Computed values

* amorphous gallium-zinc oxide (1:5 Ga:Zn), Zn atom (bonded to 4 O; 3.88 Å from the defect) at an O vacancy holding one H (charge -1; as H on metal; the missing O was bonded to 1 Ga and 3 Zn; nearest metals Ga at 1.6 Å, Zn at 1.8 Å, Zn at 2.1 Å, Zn at 2.7 Å and Ga at 3.2 Å): DFT-r2SCAN (remark: such values missed their lab check; a learned potential made the glass; metals trap two of the electrons, and in HSE06 such forms are almost never as stable as charge +1) ⁶⁷Zn quadrupole coupling C_Q (eQV_zz/h) 17.3 MHz, asymmetry parameter η of the electric field gradient tensor 0.84